RPBE run on RuAl (space group Pm-3m, no. 221), H at a vacancy of Ru near Ru on Al's site (remark: not checked against measurements; it's magnetic in only some functionals) finished: defect formation energy relative to the lowest-energy H site at the Ru-rich limit where a native defect becomes spontaneous = 1.32 eV, defect formation energy relative to the lowest-energy H site at the Al-rich limit where a native defect becomes spontaneous = 2.36 eV, defect formation energy relative to the lowest-energy H site, with chemical potentials halfway between their extremes = 1.84 eV